{"compound": "orthorhombic SSe₃Sn₂", "space_group": "Pmn2₁, No. 31", "system": "2D form, number of layers: 2", "method": "r2SCAN+D3(BJ)", "remark": "doubtful", "electron affinity [eV]": 5.22}
{"compound": "TaW2Mo", "space_group": "P4mm", "method": "PBEsol+DMFT", "maximum PM-phase persistent d-shell moment [μ_B]": 0.078, "max. d-shell μ_inst [μ_B]": 1.720, "quasiparticle mass renormalization": 1.027}
{"compound": "Au4Ag5InSn2", "space_group": "P3m1", "system": "neutral Au vacancy (site 1 of 4), 48-atom cell, from the pure elements", "method": "GGA-PBEsol", "E_form [eV]": 0.83}
{"compound": "monoclinic BrHK₂S", "space_group": "P2₁/m, No. 11", "system": "(010) surface plane, 14.4 Å slab", "method": "r2SCAN+D4", "surface formation energy [J/m²]": 0.28}
{"compound": "orthorhombic AuCu₄", "space_group": "Immm, No. 71", "system": "Au_Cu× (next to 1 Au and 11 Cu), 35 atoms per supercell", "method": "r2SCAN+SOC", "average DOS within approximately ±0.4 eV of the Fermi level [states/eV per atom]": 0.281}
{"compound": "cubic AlNi₇", "space_group": "Fm3̄m, No. 225", "system": "Bᵢ×, 32 atoms per supercell", "method": "GGA-PBEsol", "average DOS within approximately ±0.4 eV of the Fermi level [states/eV per atom]": 1.249, "spin polarization near the Fermi level [%]": -28.93, "largest single-site spin moment (m_max) [μ_B]": 0.427}
{"compound": "Cu4SnSb", "space_group": "F-43m", "system": "As substituting for Sn, 1 in 4", "method": "BEEF-vdW", "average DOS within approximately ±0.4 eV of the Fermi level [states/eV per atom]": 0.348}
{"compound": "orthorhombic CuSnZr", "space_group": "Pnma, No. 62", "system": "(010) surface plane, 6.5 Å slab", "method": "LDA", "average DOS within approximately ±0.2 eV of the Fermi level [states/eV per atom]": 0.782}
{"compound": "SrCa2ZnO4", "space_group": "Cmcm", "system": "Al substituting for Zn, 1 in 4", "method": "HSE", "theoretical largest eigenvalue gap in the neighborhood of the Fermi level [eV]": 4.286, "theoretical HOMO-LUMO gap [eV]": 0.000}
{"compound": "Mn8Co", "space_group": "I4/mmm", "method": "HSE", "remark": "not the ground state; doubtful", "average DOS within approximately ±0.4 eV of the Fermi level [states/eV per atom]": 0.778}
{"compound": "tetragonal SeTe₄Zn₅", "space_group": "I4̄m2, No. 119", "method": "r2SCAN+SOC", "remark": "doubtful: it includes the strain energy of another functional's geometry", "formation energy [eV/atom]": -0.60}
{"compound": "trigonal AsPdZr", "space_group": "P31m, No. 157", "method": "MS-B86bl", "remark": "doubtful: the average over energy may be far from the value at the Fermi level itself, and can even change the other way", "average DOS within approximately ±0.4 eV of the Fermi level [states/eV per atom]": 0.575}
{"compound": "monoclinic Pb₆STe₅", "space_group": "C2/m, No. 12", "method": "r2SCANh", "theoretical bandgap energy [eV]": 1.33}
{"compound": "B3 BeSe", "method": "SevenNet-l3i5 (machine-learned potential)", "longitudinal wave velocity of the polycrystalline aggregate [km/s]": 5.693, "polycrystalline transverse sound velocity [km/s]": 3.179, "Debye characteristic temperature from elastic data [K]": 406.6}
{"compound": "monoclinic HfSe₃TeTi", "space_group": "P2₁/m, No. 11", "method": "r2SCAN+rVV10", "remark": "doubtful: the average over energy may be far from the value at the Fermi level itself, and can even change the other way", "average DOS within approximately ±0.4 eV of the Fermi level [states/eV per atom]": 0.318}
{"compound": "BPt₂", "system": "thin film exposing the (010) face, t ≈ 8 Å, outermost Pt atoms replaced with Au", "method": "TM", "electron work function [eV]": 4.74}